Computed values

bulk Ge (Fd-3m) containing Ga_Ge defects at a site fraction of 1.85% (8.1×10²⁰ cm⁻³), non-SOC calculation, ordered array of neutral impurities, host at its undoped r2SCAN lattice constants, conduction band edge defined at L by TASK on r2SCAN geometries (remark: not checked against measurements) -> free holes per dopant 1